Computed values

We ran r2SCAN ΔSCF on r2SCAN+rVV10 geometries on a Cl atom (in Cl3Hf; bonded to Hf; Cl-Hf 2.28 Å) of the adsorbed product of the step HfCl4 → HfCl3* + Cl* on bare InP(110) (coverage 0.68 per nm²) (remark: not checked against measurements; the product may have lower forms) and found that its core-level Cl 2p3/2 binding-energy shift (relative to Cl bonded to Hf in gaseous HfCl4) is -1.42 eV, its initial-state part of the Cl 2p3/2 shift (relative to Cl bonded to Hf in gaseous HfCl4) is 0.14 eV and its final-state (screening) part of the Cl 2p3/2 shift (relative to Cl bonded to Hf in gaseous HfCl4) is -1.56 eV.
When a Cl atom (in Cl5Si2; bonded to Si; one of 5 alike) of the adsorbed product of the step N-H* + Si2Cl6 → N-Si(SiCl3)Cl2* + HCl (SiCl3 = trichlorosilyl) on NH2/NH-terminated β-Si3N4(0001) with 6.0 NH2 nm⁻² and 6.0 NH nm⁻² (coverage 0.67 × 10¹⁴ cm⁻²) is calculated with PBEsol ΔSCF on r2SCAN+rVV10 geometries (remark: not checked against measurements; the product may have lower forms), the core-level Cl 2p3/2 binding-energy shift (relative to Cl bonded to Si in gaseous Si2Cl6) is -1.75 eV.
When a Cl atom (bonded to W, and to Si of the surface; one of 2 alike) of intact adsorbed WOCl4 on bare (010) surface of NiSi (space group Pnma, b < a and b < c) (coverage 0.89 × 10¹⁴ cm⁻²) is calculated with RPBE ΔSCF on r2SCAN+rVV10 geometries (remark: not checked against measurements; the thin slab distorts; the surface is metastable, as it has a lower form; at best metastable, as a reacted form is lower), the core-level Cl 2p3/2 binding-energy shift (relative to Cl bonded to W in gaseous WOCl4, after adding the adsorbate-free surface's work function) is -2.21 eV.
We ran r2SCAN ΔSCF on r2SCAN+rVV10 geometries on a Cl atom (bonded to Al) of intact adsorbed AlCl3 on bare amorphous InGaZnO4 (coverage 0.86 per nm²) (remark: not checked against measurements; one small patch, and a learned potential made the glass) and found that its core-level Cl 2p3/2 binding-energy shift (relative to Cl bonded to Al in gaseous AlCl3) is -2.13 eV, its initial-state part of the Cl 2p3/2 shift (relative to Cl bonded to Al in gaseous AlCl3) is -0.81 eV and its final-state (screening) part of the Cl 2p3/2 shift (relative to Cl bonded to Al in gaseous AlCl3) is -1.32 eV.
We ran r2SCAN ΔSCF on r2SCAN+rVV10 geometries on a Cl atom (in AlCl2; bonded to Al) of reacted AlCl3 (split into AlCl2 (on Rh) and Cl (on Rh)) on bare Rh(111) (coverage 1.01 per nm²) (remark: not checked against measurements; other products may be lower) and found that its core-level Cl 2p3/2 binding-energy shift (relative to Cl bonded to Al in gaseous AlCl3, after adding the adsorbate-free surface's work function) is -2.85 eV, its initial-state part of the Cl 2p3/2 shift (relative to Cl bonded to Al in gaseous AlCl3, after adding the adsorbate-free surface's work function) is -0.74 eV and its final-state (screening) part of the Cl 2p3/2 shift (relative to Cl bonded to Al in gaseous AlCl3, after adding the adsorbate-free surface's work function) is -2.11 eV.
We ran RPBE ΔSCF on r2SCAN+rVV10 geometries on a Cl atom (bonded to Al, and to Ti of the surface; one of 3 alike) of intact adsorbed AlCl3 on bare C54-phase TiSi2(001) (coverage 0.64 × 10¹⁴ cm⁻²) (remark: not checked against measurements; the thin slab distorts; the surface is metastable, as it has a lower form; at best metastable, as a reacted form is lower; a bond of the surface opens) and found that its core-level Cl 2p3/2 binding-energy shift (relative to Cl bonded to Al in gaseous AlCl3, after adding the adsorbate-free surface's work function) is -3.43 eV.
We ran r2SCAN ΔSCF on r2SCAN+rVV10 geometries on a Cl atom (in Cl5Si2; bonded to Si, and to Hf of the surface; one of 2 alike) of the adsorbed product of the step O-H* + Si2Cl6 → O-Si(SiCl3)Cl2* + HCl (SiCl3 = trichlorosilyl) on HfO2(-111) (monoclinic, hydroxylated, 2.3 terminal OH nm⁻² + 2.3 bridging OH nm⁻²) (coverage 0.76 × 10¹⁴ cm⁻²) (remark: not checked against measurements; the product may have lower forms) and found that its core-level Cl 2p3/2 binding-energy shift (relative to Cl bonded to Si in gaseous Si2Cl6) is -2.41 eV, its initial-state part of the Cl 2p3/2 shift (relative to Cl bonded to Si in gaseous Si2Cl6) is -0.94 eV and its final-state (screening) part of the Cl 2p3/2 shift (relative to Cl bonded to Si in gaseous Si2Cl6) is -1.47 eV.
When a Cl atom (in Cl3W; bonded to W, and to 2 Mo of the surface; Cl-W 2.68 Å, Cl-surface Mo 2.60 to 2.68 Å) of the adsorbed product of the step WCl4* → WCl3* + Cl* (earlier: WCl5 dissociates at its bond to Cl) on bare Mo(110) (coverage 0.89 per nm²) is calculated with r2SCAN ΔSCF on r2SCAN+rVV10 geometries (remark: not checked against measurements; the product may have lower forms), the core-level Cl 2p3/2 binding-energy shift (relative to Cl bonded to H in gaseous HCl, after adding the adsorbate-free surface's work function) is -3.87 eV, the initial-state part of the Cl 2p3/2 shift (relative to Cl bonded to H in gaseous HCl, after adding the adsorbate-free surface's work function) is 0.53 eV and the final-state (screening) part of the Cl 2p3/2 shift (relative to Cl bonded to H in gaseous HCl, after adding the adsorbate-free surface's work function) is -4.40 eV.